{"compound": "BaHf(BO3)2", "space_group": "No. 167", "method": "PBEsol", "formation enthalpy [eV per atom]": -3.02}